First-principles data

B3LYP-D4/C-PCM with no outer waters run on [Al(NO2)(H2O)5]²⁺(aq), octahedral, singlet, ligand bound by 1 O; ligand, in any protonation state: nitrite finished: O–H bond length of the H with the most positive partial charge = 0.973 Å, zero-point energy (ZPE) = 361.2 kJ mol⁻¹, aluminum coordination number (CN) = 6